HSE06 on r2SCAN geometries run on InGaZnO₄ (amorphous, quench rate = 3 K/ps), O atom (bonded to 1 In, 1 Ga and 1 Zn; 2.74 Å from the defect) at an O vacancy with one H 2.2 Å away (charge -1; as H on metal; the missing O was bonded to 2 Ga and 1 Zn; the metals nearest to the vacant site are Ga at 1.6 Å, Ga at 1.6 Å, Zn at 2.1 Å, Ga at 3.2 Å and Zn at 3.4 Å) (remark: such values missed their lab check; a learned potential made the glass; metals trap two of the electrons, and in HSE06 such forms are almost never as stable as charge +1) finished: oxygen-17 quadrupolar coupling C_Q = -4.87 MHz